First-principles data

Formula, Case, Theory, Remark, Carbon-hydrogen distance in the activated complex (bond being broken) [Å], TS imaginary mode frequency with a frozen slab (absolute value) [cm-1], net Bader charge of the adsorbate at the transition state [e], "ZPE correction to E_a,fwd [eV]"
splitting of adsorbed Ir(acac)(CO)2 into Ir(CH3C(O)CC(CH3)O)(CO)2* and H* on Ir(111) with a preadsorbed Al density of 11.2 per nm², "1.61 nm² cell, acac: acetylacetonate", rev-vdW-DF2, "the barrier may be far too high, as the path may not begin at the reactant's lowest pose; the surface itself rearranges; the search may have missed a lower arrangement of the layer; the barrier may be too low, as DFT didn't follow the whole path", 1.77, 706, -4.89, -0.19